First-principles data

1. Mg4CoNi (space group F-43m): r2SCAN volume per atom 17.1 Å³ per atom
2. FeAlRh2O6 (space group P-6m2): r2SCAN+U E(lowest collinear) − E(spin spiral) 19.6 meV per magnetic atom, spin-spiral rotation angle per unit length 754 ° per nm, spin-spiral period 5 Å, deviation from collinearity of the nearest mutually rotated spins in the spin spiral 60 °
3. MoSiC2 (space group P63mc): r2SCAN crystal density 5.95 g/cm3, energy above the convex hull of competing phases 369 meV per atom, cohesive energy 6.24 eV/atom
4. LiMgCr6GaC3 (space group P312): r2SCAN magnetization M 0.00 μB per atom
5. La3Sc2AlO9 (space group C2/c): the RPA on formation and cohesion (on r2SCAN's orbitals) random-phase-approximation (RPA) formation energy -3.72 eV/atom
6. Mg3HgO4 (space group Pmn21), (110) surface: r2SCAN surface formation energy 1.18 J m⁻²
7. Ta3Pt4C (space group P4mm): r2SCAN volume per atom 14.9 Å³ per atom
8. CaRhBi (space group Pnma): the learned potential PET-MAD, at its own relaxed structure and not DFT's equilibrium volume predicted by a machine-learned interatomic potential 22.87 Å³ per atom, MLFF-predicted E_form after MLFF relaxation -0.640 eV/atom, energy relative to competing phases from a machine-learning potential at its own optimized geometries 45 meV per atom
9. Ni3Pd4Zn (space group P4/mmm): r2SCAN crystal density 10.51 g/cm3, energy above the convex hull of competing phases 79 meV per atom, cohesive energy 4.09 eV/atom, total density of states (TDOS) at EF 1.04 per eV per atom
10. CrNi2Ga2 (space group Cmmm): r2SCAN magnetization M 0.00 μB per atom
11. ordered ScSn0.5Si0.5Se3 (space group P-1): r2SCAN+rVV10 volume per atom 26.4 Å³ per atom
12. CaPb2SnPo2Te2 (space group Pmmm): r2SCAN+rVV10 ΔHf -0.70 eV/atom
13. Ca4SiO2 (space group I4/mmm): r2SCAN volume per atom 19.1 Å³ per atom
14. Fe2O(SO4)2·8H2O (space group P-1): r2SCAN+U crystal density 1.94 g/cm3, energy above the convex hull of competing phases 31 meV per atom; vs expt.: Fe2(OH)2(SO4)2(H2O)7 (hohmannite, P-1): density = 2.28 g/cm³ (X-ray cell)
15. vanadium diphosphide (space group C2/m): r2SCAN+rVV10 magnetization M 0.00 μB per atom
16. Mg2Ti3 (space group P-3m1): r2SCAN ΔHf 0.04 eV/atom
17. MoRe3C2 (10-10) (space group P-6m2): r2SCAN surface formation energy 3.51 J m⁻²
18. V3NiSb5 (space group P1): r2SCAN+rVV10 crystal density 7.27 g/cm3, energy above the convex hull of competing phases 40 meV per atom, cohesive energy 3.96 eV/atom, total density of states (TDOS) at EF 0.25 per eV per atom
19. Ruddlesden-Popper Sr2SnO4 (space group I4/mmm): r2SCAN magnetization M 0.00 μB per atom
20. BiCoMn2O6 (space group P21/m): r2SCAN+U+rVV10 magnetization M 0.00 μB per atom
21. CaBi2O6 (space group P-31m): HSE06 theoretical VBM–CBM gap 2.62 eV
22. cesium tetrafluoroargentate(III) (space group I4/mcm): r2SCAN ΔHf -1.92 eV/atom
23. BaZnO (space group I4/mmm): r2SCAN ΔHf -1.80 eV/atom
24. Zn3HfS5 (space group Pnma): r2SCAN+rVV10 theoretical VBM–CBM gap 1.31 eV